{"formula": "Cd5Zn3SSe7", "sg": "R3m", "xc": "DFT-PBEsol", "mean electron mass [electron masses]": 0.07}
{"formula": "aluminum niobate", "sg": "Imm2", "case": "+3% biaxial strain in the (001) plane, other dimensions held", "xc": "DFT (LDA)", "remark": "doubtful", "mean electron mass [electron masses]": 3.28}
{"formula": "Tl6TeO6", "sg": "R-3", "case": "+1.5% uniaxial strain along [1-100]", "xc": "DFT-PBE", "remark": "doubtful", "mean electron mass [electron masses]": 0.47}
{"formula": "ordered GaP0.25As0.75", "sg": "I-42m", "xc": "TASK", "mean electron mass [electron masses]": 0.08, "observed": "GaP0.25As0.75 (alloy, F-43m): electron mass = 0.15 m_e (5.7e+18 carriers per cm³, 300 K, n-type, reflectivity and Faraday rotation)"}
{"formula": "CuInClBr", "sg": "Amm2", "xc": "rev-vdW-DF2", "remark": "doubtful", "mean electron mass [electron masses]": 0.37}
{"formula": "ordered AlAs0.75Sb0.25", "sg": "R3m", "case": "at 8 GPa", "xc": "DFT-PBE", "mean electron mass [electron masses]": 0.31}
{"formula": "TiWO5", "sg": "I4mm", "xc": "DFT (r2SCAN)", "remark": "doubtful", "mean electron mass [electron masses]": 0.41}
{"formula": "fluorite cadmium fluoride", "sg": "Fm-3m", "case": "-3% uniaxial strain along [110]", "xc": "WC", "mean electron mass [electron masses]": 0.37, "observed": "unstrained CdF2 (Fm-3m): electron mass = 0.4 m_e"}
{"formula": "AlB7N8", "sg": "Pmm2", "case": "at 1 GPa", "xc": "DFT (LDA)", "mean electron mass [electron masses]": 0.56}
{"formula": "ordered CdS0.5Se0.5", "sg": "Cm", "xc": "RPBE", "mean electron mass [electron masses]": 0.10}
{"formula": "AsB3O6", "sg": "C2", "case": "+1% uniaxial strain along [001]", "xc": "DFT-PBEsol", "mean electron mass [electron masses]": 1.41}
{"formula": "half-Heusler HfPtSn", "xc": "DFT (r2SCAN)", "mean electron mass [electron masses]": 0.76}